Calculated properties

Compound  Symmetry  measured  Method  E_form [eV per atom]
Cu2Al  I4/mmm  Cu2Al (phase not stated): formation enthalpy -16.5 kcal/mol (298 K)  r2SCAN meta-GGA  -0.22